Calculated properties

Zr2Pd2LiAg (Amm2) | LDA (VWN) | density of states N(E) averaged over approximately EF ± 0.2 eV: 0.572 states/eV per atom
CsRb2ReO4 (I-4) | hybrid DFT (HSE06) | atomic volume: 22.7 Å^3/atom
cubic MgYNi₄ (F4̄3m) | DFT-LDA | density of states N(E) averaged over approximately EF ± 0.2 eV: 0.823 states/eV per atom
tetragonal TiPt₆Pd (P4/mmm) | DFT (PBEsol) (remark: without LO-TO splitting) | top zone-centre optical mode: 205 1/cm
tetragonal YIrCoSi₂ (I4̄m2) | optPBE-vdW | formation enthalpy: -0.91 eV atom⁻¹
trigonal Sn₂Ge₉Si (P3m1) | PET-MAD-S 1.6 (machine-learned potential) | lowest optical phonon frequency at Γ (imaginary shown as negative): 31.49 1/cm
Mn2OsSn (F-43m) | hybrid DFT (HSE06) | calculated E_gap: 0.00 eV
AuCuF6 (R-3), +1.5% shear strain between [0001] and [11-20] | DFT (PBEsol) (remark: without LO-TO splitting) | top zone-centre optical mode: 550 1/cm
rhombohedral europium oxychloride (EuOCl) (R3̄m) | DFT (PBEsol) | density of states N(E) averaged over approximately EF ± 0.2 eV: 1.875 states/eV per atom | spin polarization near EF: 100 % | highest spin magnetic moment among all atomic sites: 6.067 μB
orthorhombic lead dioxide (PbO₂) (Pnma) | DFT (r2SCAN) | formation enthalpy: -0.90 eV atom⁻¹; vs measured: PbO2 (β, P42/mnm): formation enthalpy -66.12 kcal/mol (298 K)
orthorhombic GaAlIn₂PAs₃ (Pmm2) | DFT-LDA | enthalpy of mixing ΔH_mix from the Pmm2 end members GaAl₃PAs₃ and GaIn₃PAs₃: 8.164 meV atom⁻¹
monoclinic Ga₃AlSb₃As (Pm) | TASK | electron band mass: 0.05 m₀
monoclinic Sr₂MgI₆ (C2/m) | vdW-DF3-opt1 | orientationally averaged effective hole mass (harmonic average): 0.690 m₀
orthorhombic GaAl₂Sb₃ (Immm) | hybrid DFT (HSE06) | atomic volume: 22.8 Å^3/atom
rhombohedral Zr₂WC₂ (R3m) | DFT (PBEsol) | B0: 220 GPa
monoclinic ordered Zr₀.₂₅Ti₀.₇₅Si (Pm) | optB88-vdW | atomic volume: 15.7 Å^3/atom
monoclinic BaBeSiO₄ (Cm) | AM05 | calculated E_gap: 4.85 eV
hexagonal Ti₄AlSnC₂ (P6̄m2) | r2SCAN+SOC | atomic volume: 14.4 Å^3/atom
rhombohedral AgZn₂Ga (R3m) | DFT (PBEsol) | B0: 89 GPa
trigonal calcium nitride hydride (Ca₂NH) (P3̄m1) | hybrid DFT (HSE06) | calculated E_gap: 2.56 eV
In2AlPAs2 (Cm) | M06-SX | calculated direct band gap: 1.638 eV | orientationally averaged effective hole mass (harmonic average): 0.203 m₀
BiInO3 (Pna21), +1% biaxial strain in the (010) plane | hybrid DFT (HSE06) | lowest optical phonon frequency at Γ (imaginary shown as negative): 27.56 1/cm
ZnGaAsS (R3m) | DD-RSH-CAM | calculated E_gap: 2.06 eV
monoclinic TiNbCN (P2₁/m) | DFT (r2SCAN) | ρ(300 K): 22.9 μΩ-cm
rhombohedral Cd₄Zn₃Te₇ (R3m) | DFT (PBEsol) | lowest optical phonon frequency at Γ (imaginary shown as negative): 18.13 1/cm
trigonal Zr₂SSeTe₂ (P3m1), +1% strain along the [112̄0] axis, no transverse cell relaxation | r2SCAN+D3(BJ)-ATM | calculated E_gap: 0.00 eV
rhombohedral Ta₂MoN₃ (R32), uniaxial strain ε = +2% along [0001] | hybrid DFT (HSE06) | lowest optical phonon frequency at Γ (imaginary shown as negative): 170.4 1/cm
trigonal BaSrAg₂Ga₂ (P3̄m1) | r2SCAN+SOC | atomic volume: 27.6 Å^3/atom
beta-magnesium silicide, +1% equibiaxial strain in (111) | PBEsol on HSE06 bands + SOC | isotropically averaged electron mobility μe at 300 K: 483.2 cm2/V·s | directionally averaged electron mobility in the plane of the applied strain at T = 300 K: 561.2 cm2/V·s | electron mobility perpendicular to the strained plane at 300 K: 327.1 cm2/V·s | hole mobility μh at 300 K (averaged over directions): 200.0 cm2/V·s | average μh in the strain plane at 300 K: 102.7 cm2/V·s | hole drift mobility perpendicular to the plane of strain (T = 300 K): 394.5 cm2/V·s; vs measured: unstrained Mg2Si (Fm-3m): electron mobility 400 cm²/(V s) (298 K); unstrained Mg2Si (antifluorite, Fm-3m): hole mobility 70 cm²/(V s) (298 K)
rhombohedral Bi₄Se₃ (R3̄m) | rVV10 (remark: without LO-TO splitting) | top zone-centre optical mode: 156 1/cm
In2GaAlO6 (P-6m2), at 5 GPa | PET-OMAD-S (machine-learned potential) | atomic volume: 11.0 Å^3/atom
orthorhombic GaAlAsSb (Pmm2), -2.4% equibiaxial strain in (001) | DFT-LDA | strain energy per atom: 9.733 meV atom⁻¹ | ⟨σ∥⟩ (tension positive): -2.610 GPa